transition-state theory on r2SCAN+rVV10 (no better than guessing on published processes) gives the initial uptake of MoCl5 after the inhibitor aniline (100 Pa; a full layer wherever it stays) on bare (100) face of TiN vs. amorphous SiO2 with 4.1 OH per nm² (at 10 Pa precursor) (remark: this method missed its lab check on sticking probabilities; first steps on ideal surfaces, not a film's selectivity; one patch of a glass that a learned potential made; the limits are for a further step that takes 1 s or no time; the slab has a lower form; this approach missed its lab check on selectivity; uptake on SiO2 may be too low; uptake on TiN(100) is rough) a lower limit of log10 of the uptake rate on TiN(100) over that on SiO2 (550 °C) of -6.1 and a upper limit of log10 of the uptake rate on TiN(100) over that on SiO2 (550 °C) of -3.5.